Simulation summary

| Formula | Symmetry | System | Method | Result |
|---|---|---|---|---|
| Au6AgSn | P-6m2 | neutral interstitial H atom, 24-atom simulation cell, with respect to the elemental phases | r2SCAN | E_form 0.91 eV |
| TaCo2Ni | R-3m | (0001) surface, 6.2 Å film | MACE-MPA-0 (machine-learned potential) | specific surface energy 2.65 J m-2 |
| Cu4C4N4Se3S | Cm | - | HSE06 | mean shortest distance from S to any other atom 1.659 Å; mean shortest distance from Se to any other atom 1.818 Å |
| PtSnS4 | C2/m | - | rev-vdW-DF2 | V/N 20.9 Å³ per atom |